{"formula": "CdZn3S4", "sg": "P3m1, no. 156", "case": "+6.75% shear deformation between [0001] and [11-20]", "xc": "revPBE+D3(BJ)", "effective mass of electrons [m₀]": 0.17}